DFT results

Q: What does r2SCAN+SOC give for tetragonal Ta2Al (I4/mmm)?
A: The volume is 17 Å^3/atom.

Task: estimate the PET-OMat-S (machine-learned potential) result for LiMoCl6 (R-3).
Answer: volume 24 Å^3/atom